Simulation summary

- 4H-CSi, nitrogen–oxygen complex (N_i–O_i), minimum-energy configuration at every charge state: r2SCAN meta-GGA (remark: not checked against measurements) Ω_rel for q = +2 with E_F at the valence-band maximum 17.6 Å³, trace of the relaxation volume tensor for q = +2, E_F at the CBM 18.3 Å³, linear strain dependence of the formation energy under in-plane biaxial tension on (001), defect charge +2, Fermi level pinned at the valence band edge -310 meV/%, strain derivative of the defect formation energy for uniaxial stress along [100] (tensile strain positive), charge state +2, E_F at the VBM, minimum over defect orientations -164 meV/%, max. dE_f/dε over orientations (uniaxial stress ∥ [100], tensile ε > 0, q = +2, E_F = E_VBM) -43 meV/%
- m-HfO2, ruthenium atom occupying a hafnium lattice site (Ru_Hf), minimum-energy configuration at every charge state: r2SCAN meta-GGA (remark: not checked against measurements) Ω_rel for q = +1 with E_F at the valence-band maximum -2.6 Å³, trace of the relaxation volume tensor for q = +1, E_F at the CBM -1.8 Å³
- Si, vacancy–oxygen complex (Vac_Si–O_i), minimum-energy configuration at every charge state: DD-r2SCAN Ω_rel for q = -1 with E_F at the valence-band maximum -11.3 Å³, trace of the relaxation volume tensor for q = -1, E_F at the CBM -8.5 Å³, minimum dE_f/dε over defect orientations for biaxial tensile strain in the (001) plane, q = -1, E_F at the VBM 16 meV/%, (dE_f/dε_∥)_max over orientations, (001) biaxial strain, tension positive, q = -1, E_F = E_VBM 232 meV/%, strain derivative of the defect formation energy for uniaxial stress along [110] (tensile strain positive), charge state -1, E_F at the VBM, minimum over defect orientations 7 meV/%, max. dE_f/dε over orientations (uniaxial stress ∥ [110], tensile ε > 0, q = -1, E_F = E_VBM) 168 meV/%